First-principles data

| formula | system | theory | remark | surface energy (mean of both faces) [J/m²] | energy relative to the bulk monoclinic (P21/c) phase [meV per cation] | energy of the crystal that it was cut from relative to the bulk monoclinic (P21/c) phase [meV per cation] | magnitude of the difference between its faces' vacuum levels [eV] |
|---|---|---|---|---|---|---|---|
| a free-standing (110) film of 5 cation layers cut from polar orthorhombic (Pca21) ZrO2 | polar axis c, bare | LDA on r²SCAN+rVV10 geometries | not checked against measurements | 1.86 | 905.2 | 40.1 | 0.12 |